Relaxed structures from a DFT study of Si on B's site next to a vacancy of N in BN (P63/mmc); at the measured lattice

They can include metastable forms, forms that only their symmetry keeps from distorting, and reference structures, such as a clean host or a free molecule. Many lattices were held, and may come from another functional. Learned potentials proposed many of the starting structures, and made any amorphous part.

A supercell with the defect (83 B, 83 N and 1 Si atoms, charge +1, net moment 1 μB), relaxed in HSE06:
167
Lattice="-8.764 6.5056 -6.661 -8.764 6.5056 6.661 8.764 6.5056 -6.661" pbc="T T T"
N 0.024 11.564 -11.658
B -1.22 12.286 -11.655
N -1.209 13.725 -11.661
B -6.261 9.398 -8.335
B -3.757 9.399 -8.341
B -1.254 9.399 -8.338
B 1.249 9.397 -8.327
B 3.753 9.396 -8.307
N -5.009 10.12 -8.334
N -2.505 10.12 -8.335
N -0.001 10.12 -8.329
N 2.503 10.12 -8.314
B -5.009 11.566 -8.324
B -2.505 11.566 -8.327
B -0.002 11.566 -8.33
N -6.261 12.289 -8.32
N -3.757 12.289 -8.323
N -1.253 12.289 -8.329
B -6.262 13.734 -8.317
B -3.757 13.734 -8.321
B -1.252 13.733 -8.33
N -5.01 14.457 -8.322
N -2.505 14.457 -8.328
B -5.012 15.901 -8.33
N -6.261 16.625 -8.337
N -10.005 11.508 -5.074
N -6.236 5.068 -4.998
N -3.734 5.088 -4.996
N -1.233 5.107 -4.993
N 1.266 5.123 -4.989
N 3.766 5.114 -4.985
N 6.28 5.084 -4.984
B -7.484 5.782 -5
B -4.986 5.802 -4.999
B -2.485 5.822 -4.995
B 0.016 5.84 -4.989
B 2.519 5.842 -4.984
B 5.028 5.808 -4.978
N -7.473 7.226 -5.005
N -4.977 7.249 -5.003
N -2.474 7.268 -4.997
N 0.032 7.287 -4.988
N 2.538 7.29 -4.973
N 5.037 7.251 -4.961
B -8.717 7.935 -5.004
B 6.307 7.917 -4.972
B -6.227 7.964 -5.007
B -3.728 7.982 -5.001
B -1.224 7.999 -4.996
B 1.285 8.01 -4.98
N -8.709 9.378 -5.013
N -6.225 9.412 -5.012
N -3.724 9.428 -5.003
N -1.214 9.445 -5.003
N 1.306 9.462 -4.995
B -9.941 10.073 -5.004
B -7.471 10.127 -5.02
B -4.977 10.144 -5.006
B -2.474 10.158 -5.002
B 0.037 10.171 -5.01
B 2.558 10.18 -4.997
N -7.504 11.574 -5.022
N -4.99 11.589 -5.002
N -2.48 11.602 -5
N 0.033 11.616 -5.018
B -8.762 12.287 -5.035
B -6.247 12.304 -5.007
B -3.738 12.317 -4.998
B -1.232 12.331 -5.005
N -8.782 13.731 -4.993
N -6.257 13.747 -5
N -3.745 13.762 -4.996
N -1.241 13.775 -5.003
B -10.027 14.465 -4.953
B -7.513 14.46 -4.994
B -5 14.476 -4.996
B -2.496 14.492 -4.997
N -10.015 15.91 -4.971
N -7.504 15.904 -4.989
N -4.995 15.921 -4.995
B -8.751 16.626 -4.986
B -6.247 16.634 -4.994
B 3.796 7.99 -4.942
N 3.824 9.463 -4.886
N -11.27 12.288 -1.753
B 0.001 2.891 -1.658
N 1.251 3.614 -1.662
B -6.264 5.059 -1.661
B 1.252 5.06 -1.655
N -7.513 5.783 -1.669
B -7.513 7.229 -1.675
B -5.01 7.232 -1.66
N -8.765 7.951 -1.676
N -6.261 7.952 -1.671
N 1.25 7.951 -1.656
B -11.267 9.395 -1.676
B -8.763 9.396 -1.681
B -6.26 9.398 -1.674
B -3.757 9.4 -1.659
B -1.254 9.399 -1.655
B 1.249 9.397 -1.664
N -12.521 10.118 -1.688
N -10.017 10.12 -1.693
N -7.513 10.12 -1.68
N -5.009 10.121 -1.666
N -2.505 10.121 -1.657
N -0.002 10.12 -1.665
B -15.027 11.565 -1.686
B -12.524 11.563 -1.707
B -10.014 11.564 -1.709
B -7.512 11.566 -1.681
B -5.009 11.567 -1.666
B -2.505 11.567 -1.662
B -0.002 11.566 -1.672
N -13.773 12.288 -1.71
N -8.766 12.288 -1.695
N -6.261 12.289 -1.669
N -3.757 12.289 -1.658
N -1.253 12.289 -1.666
B -13.774 13.736 -1.697
B -11.269 13.739 -1.713
B -8.765 13.734 -1.686
B -6.262 13.734 -1.664
B -3.757 13.734 -1.654
B -1.253 13.734 -1.663
N -15.025 14.457 -1.688
N -12.522 14.457 -1.702
N -10.018 14.457 -1.693
N -7.514 14.457 -1.669
B -2.504 2.89 -1.639
N -3.758 3.615 -1.623
N -1.253 3.614 -1.634
B -3.761 5.059 -1.626
B -1.25 5.058 -1.621
N -5.01 5.784 -1.644
N -2.507 5.782 -1.581
N -0.002 5.783 -1.639
B -2.505 7.233 -1.626
B -0.001 7.229 -1.645
N -3.757 7.952 -1.644
N -1.254 7.952 -1.639
N -5.009 14.458 -1.649
N -2.505 14.457 -1.648
B -5.043 5.937 1.446
N -6.202 5.126 1.552
B -7.492 5.842 1.609
N -7.508 7.284 1.627
N -5.029 7.334 1.591
B -6.291 8.04 1.637
N -2.436 2.855 1.733
Si -2.848 5.594 1.668
N -2.565 7.281 1.745
B -8.766 8.004 1.652
B -3.777 8.055 1.67
N -11.256 9.433 1.666
N -8.757 9.448 1.663
N -6.266 9.47 1.667
N -3.761 9.469 1.678
B -12.508 10.147 1.666
B -10.009 10.166 1.666
B -7.516 10.187 1.668
B -5.014 10.187 1.67
B -2.489 10.154 1.686
B -3.652 3.548 1.878
N -7.513 5.783 4.976
B -7.513 7.229 4.981
N -8.765 7.951 4.992
